DFT results

compound  system  method  shortest bond from adsorbate C to surface Y [Å]
SiMe4 adsorbed on fluorinated bixbyite Y2O3(111), with 3.1 bridging F per nm²  coverage 0.52 per nm², intact  r2SCAN+rVV10  3.05